Formula  Symmetry  Theory  Nearest neighbours (Ti–F) [Å]  Nearest neighbours (Yb–F) [Å]
YbTiF₆  P-1  r²SCAN+U  1.92  2.18